Simulation summary

[Ni(NH<sub>3</sub>)<sub>2</sub>(OH)(H<sub>2</sub>O)<sub>3</sub>]⁺ cation in water, oct., spin mult. 3
functional: B3LYP-D4/C-PCM with 12 explicit outer waters
mean nickel–ammonia bond length: 2.107 Å
average Ni–OH bond length: 2.070 Å
average Ni–O<sub>w</sub> bond distance: 2.162 Å
hydrogen-bond number N<sub>HB</sub> (donor: solute, acceptor: outer waters): 6
hydrogen-bond number N<sub>HB</sub> (donor: outer waters, acceptor: solute): 4

[Ni(NH<sub>3</sub>)(H<sub>2</sub>O)<sub>5</sub>]2+ cation in aqueous media, oct., spin mult. 3
functional: B3LYP-D4/C-PCM with 12 explicit outer waters
mean nickel–ammonia bond length: 2.078 Å
average Ni–O<sub>w</sub> bond distance: 2.118 Å
hydrogen-bond number N<sub>HB</sub> (donor: solute, acceptor: outer waters): 9
hydrogen-bond number N<sub>HB</sub> (donor: outer waters, acceptor: solute): 3